Compound & Space group & System & Method & Remark & Result \\
\hline
C at the Σ5 (001) twist grain boundary in fcc Cu & - & one solute atom per 0.64 nm² & RPBE & the same calculation in r2SCAN missed its lab check & lowest segregation energy, referenced to an interstitial site in bulk Cu (negative values favour segregation) -0.60 eV \\
regular Si-O bond near the interface of HfO2/SiO2 on Si(001) & - & 1.7 Å into the amorphous SiO2 from interface 1, the upper (001) face of Si against SiO2, total charge 0, reaction: among the atoms of Si-O + H2, a step that breaks Hf-H and H-H and forms O-H and Si-H & hybrid DFT (HSE06) & one path at one site in one model; a more direct path may be much lower; not checked against measurements & saddle-point energy relative to the neutral site and H$_2$ at infinite separation 2.72 eV \\
the gas-phase dissociative ionization e⁻ + WCl2(OH) → WCl(OH) + Cl⁺ + 2 e⁻ & - & - & PBE0-D3(BJ)//ωB97X-D3(BJ) & not checked against measurements; a ground state's spin is unsure & thermochemical threshold at 0 K 17.49 eV \\
a-SiCN:H with 21 at.% H (modeled as Si$_{46}$N$_{32}$C$_{26}$H$_{28}$) & - & one NH3 molecule, at one cell's lowest site, centred 0.4 Å from the nearest atom of the undisturbed glass, closest contact N to Si 1.86 Å, at rest & r2SCAN+rVV10 & the glass is a bond-switching model; bonds of the glass change; for the intact gas, which may also react with the glass; counted from a lower form of the glass & ω$_{harm}$ of the guest (highest mode, fixed host) 3460 cm-1; rigid-host harmonic frequency ω of guest mode 2 (in descending order of frequency) 3270 cm-1; 3rd highest harmonic vibrational wavenumber of the guest in the rigid glass 3130 cm-1; 4th highest harmonic eigenfrequency of the guest with the glass immobilised 1590 cm-1; 5th highest harmonic eigenfrequency of the guest with the glass immobilised 1560 cm-1; 6th highest harmonic eigenfrequency of the guest with the glass immobilised 1250 cm-1 \\
amorphous Ta2O5 with 4.7 OH per nm² & - & reaction [C4H12NSi]* + Ru(tmm)(CO)3 → [C4H12NSi]Ru(tmm)(CO)2* + CO (Ru(tmm)(CO)3 = tricarbonyl(trimethylenemethane)ruthenium) at a full inhibitor layer of bis(dimethylamino)dimethylsilane (bound by SiMe2(NMe2)2 + H* → SiC4H12N* + C2H7N; 3.1 per nm²), less one molecule per cell,, 1.27 nm² cell, gas at 10 Pa & transition-state theory on ωB97M-V//r2SCAN+rVV10 & not checked against measurements; an unconfirmed saddle; one patch of a glass that a learned potential made; the slab has a lower form; with estimated vibrations & log10 of the first-order rate constant for reaction of the adsorbed species, in s⁻¹, at 250 °C -4.7 \\
bilayer of WSSe (S-W-Se from the bottom) on WSe2 in AbA AcA stacking & - & sites lettered from the bottom, anions in capitals, strained to a common lattice & HSE06-D3(BJ) on r2SCAN+rVV10 geometries & not checked against measurements & electrostatic potential offset between vacuum plateaus (top minus bottom) 717.8 mV \\
amorphous In-Ga-Zn oxide (In:Ga:Zn = 4:2:3) & - & O atom (bonded to 2 In and 2 Zn at 1.98 to 2.27 Å), defect-free, quenched sample 6 & HSE06 on r2SCAN geometries & such values missed their lab check; a learned potential made the glass & ¹⁷O NMR quadrupolar coupling parameter C_Q -2.72 MHz \\
dissociative electron ionisation of an isolated WF$_4$ molecule into WF$_3$⁺, atomic fluorine and 2 outgoing electrons & - & - & CCSD(T)//ωB97X-D3(BJ) & not checked against measurements; a ground state's spin is unsure & thermochemical threshold at 0 K 13.96 eV \\
CH2CCCCH2 adsorbed on Co/Si-terminated CoSi2(110) & - & - & detailed balance with unit sticking on rev-vdW-DF2 & this method missed its lab check on binding energies & base-10 logarithm of the desorption rate constant in s⁻¹ at 200 °C -14.8; base-10 logarithm of the desorption rate constant in s⁻¹ at 300 °C -8.8; base-10 logarithm of the desorption rate constant in s⁻¹ at 400 °C -4.6 \\
Al$_3$Ta ALD (thermal, substrate: Al-terminated Al$_3$Ta(110), pulse 1: TaF$_5$, pulse 2: Al(N(CH$_3$)$_2$)3, pulse 3: H$_2$) & - & doses: 10 Pa for 2 s then 100 Pa for 10 s then 100 Pa for 10 s, with 5 s purges & a mean-field microkinetic model on r2SCAN+rVV10//rev-vdW-DF2 (worse than guessing on published processes) & this model missed its lab check; saturation is unsure, as dense layers rebuild the surface; growth, off the film's composition; the co-reactant alone keeps depositing its own metal; the cycles swing, perhaps falsely, and their mean is taken & net growth per cycle (GPC) of Al at 400 °C 10 atoms/nm²; net growth per cycle (GPC) of Ta at 400 °C 0.49 atoms/nm² \\
α-Al2O3 & R-3c & C on Al's site next to interstitial O, in its lowest form at each charge & hybrid DFT (HSE06) & not checked against measurements & lowest eigenvalue of the elastic dipole tensor in charge state -1, with the Fermi level at the VBM (positive for lattice expansion) 8.3 eV; middle principal elastic dipole moment at charge -1, Fermi level at VBM (sign convention: positive expands the crystal) 27.8 eV; elastic dipole tensor, max. principal value (q = -1, E$_F$ at VBM, > 0 for expansion) 37.8 eV \\
rutile (TiO$_2$) & - & point defect Zr$_{\mathrm{Ti}}$, charge 0, atom: O with 2 Ti at 1.93 to 1.95 Å and 1 Zr at 2.07 Å, 2.1 Å from the defect & PBEsol ΔSCF on r2SCAN geometries & such values missed their lab check & O 1s core-level shift relative to the perfect crystal 0.02 eV \\
reaction MnCl(CO)$_3$(g) + e⁻ → MnCl(CO)$_2$⁺(g) + CO(g) + 2e⁻ & - & - & r2SCAN-D4//ωB97X-D3(BJ) & not checked against measurements & thermochemical threshold at 0 K 9.17 eV \\
polar Pca2₁ phase of Hf$_{0.5}$Zr$_{0.5}$O$_2$ with 3.12 cat.% Lu and 3.12 cat.% Ta & - & stress-free, one quasi-random Hf15Zr15LuTaO64 cell, uniform polarization reversal with the polar and spacer layers swapping roles & HSE06 on r2SCAN+rVV10 geometries & another path to the same state is lower & computed band gap (at the transition state) 5.78 eV \\
gas-phase reaction Hf(CH3)2Cp2 + Si(OH)(OSiH3)3 → Hf(OSi(OSiH3)3)(CH3)Cp2 + CH4 & - & second reactant: a molecular model of a lone silanol; surface modeled: silica & r2SCAN-D4//ωB97X-D3(BJ) & not checked against measurements & enthalpy barrier at 298 K with respect to the free reactants on the singlet potential energy surface -2.6 kJ/mol \\
m-HfO$_2$ & - & V$_{\mathrm{O}}$-V$_{\mathrm{O}}$, in its lowest form at each charge & hybrid DFT (HSE06) & the pair may not be bound; the supercell may bias an open shell's anisotropy; its two charges lie on unlike sites or axes; not checked against measurements & CTL (+4/+3) referenced to the valence band edge, cell volume changed hydrostatically by -1.5% 3.042 eV; CTL (+4/+3) referenced to the valence band edge, cell volume changed hydrostatically by +1.5% 3.309 eV; defect level E(+4/+3) − E$_v$, (001) biaxial strain of -2% 3.233 eV; defect level E(+4/+3) − E$_v$, (001) biaxial strain of +2% 3.287 eV; thermodynamic transition level ε(+4/+3) relative to the valence band maximum, uniaxial stress along [100] giving -1% strain 3.140 eV; thermodynamic transition level ε(+4/+3) relative to the valence band maximum, uniaxial stress along [100] giving +1% strain 3.196 eV \\